Simulation summary

Compound & Space group & Theory & Remark & Result & expt. \\
\hline
CdBa$_4$ & I4/mmm & r2SCAN & - & calculated density 3.99 g cm⁻³ & - \\
Bi$_4$AuNa$_5$ & P4/mmm & a learned potential, on a structure that the potential relaxed and DFT didn't & - & V$_{MLIP}$ (MLIP-relaxed geometry, not DFT-relaxed) 26.34 Å3/atom; MLIP formation energy (MLIP-relaxed structure, no DFT relaxation) -0.324 eV per atom; machine-learned force field energy above the hull of competing phases (MLFF-optimised geometry, not optimised by DFT) 52 meV atom⁻¹ & - \\
MgP$_2$O$_6$ & C2 & r2SCAN & without LO-TO splitting & highest Γ-point phonon frequency 1271 cm^-1 & - \\
TaSbO$_4$ & Cc & r2SCAN & - & calculated density 7.42 g cm⁻³; formation energy with respect to competing phases 5 meV atom⁻¹; E$_{coh}$ 6.06 eV per atom & TaSbO4 (stibiotantalite, Pna21): density = 7.5 g/cm³ (single crystal, specific gravity) \\